* Cr<sub>4</sub>Zr<sub>2</sub>Si<sub>5</sub> [Ibam, #72]: GGA-PBE largest spin moment on one atom 0.000 μB
* RbAgCrO3 [Pnma]: r2SCAN meta-GGA largest spin moment on one atom 1.990 μB
* Eu<sub>2</sub>Ag<sub>2</sub>Cd [P4/mbm, #127]: PBE+U largest spin moment on one atom 6.760 μB
* Cs<sub>2</sub>CoSe<sub>2</sub>O<sub>6</sub> [C2/m, #12]: r2SCAN meta-GGA largest spin moment on one atom 2.710 μB
* CdNiO2 [R-3m], on the lattice of MgNiO2: GGA-PBEsol largest spin moment on one atom 1.469 μB
* H<sub>4</sub>MnO<sub>2</sub>Cl<sub>2</sub> [C2/m, #12]: PBE+U (remark: not the ground state) largest spin moment on one atom 4.170 μB
* iron oxychloride, ultrathin sheet: PBE+U (remark: not the ground state) largest spin moment on one atom 4.181 μB
* La<sub>2</sub>NiO<sub>4</sub> [Fmmm, #69], +4.5% shear strain between [001] and [110]: r2SCAN meta-GGA largest spin moment on one atom 1.497 μB, energy relative to the unstrained cell 6.205 meV/atom, shear stress 3.309 GPa [measured: unstrained La2NiO4 (phase not stated): ordered moment 1.68 μB (for Ni, neutron diffraction)]
* indium vanadate [Cmcm, #63]: r2SCAN meta-GGA largest spin moment on one atom 0.000 μB
* PbRuO3 [Pm-3m], on the lattice of BaRuO3: HSE06 hybrid DFT largest spin moment on one atom 1.381 μB
* Cd2MnZnTe4 [Cm]: GGA-PBEsol largest spin moment on one atom 4.423 μB
* TiBiSc2O6 [R32], at 2 GPa: r2SCAN meta-GGA largest spin moment on one atom 0.443 μB
* In<sub>2</sub>V<sub>2</sub>O<sub>3</sub>S<sub>3</sub> [C2, #5], spins alternating (010) planes: GGA-PBE largest spin moment on one atom 1.192 μB, energy relative to the ferromagnetic start 65.94 meV per V atom
* cubic SrVO3 [Pm-3m], spins alternating (110) planes: GGA-PBE (remark: doubtful) largest spin moment on one atom 0.090 μB
* mikasaite (Fe<sub>2</sub>S<sub>3</sub>O<sub>12</sub>), -2% biaxial strain in the (0001) plane: GGA-PBEsol largest spin moment on one atom 4.047 μB, energy relative to the unstrained cell 2.720 meV/atom, mean in-plane stress, positive in tension -1.385 GPa [measured: Fe2S3O12 (monoclinic, P21/c): ordered moment 4.52 μB (for Fe, 4.2 K, both Fe sites constrained equal, powder neutron diffraction)]
* CrMnV2O8 [C2/m], +1% biaxial strain in the (001) plane: SCAN largest spin moment on one atom 3.587 μB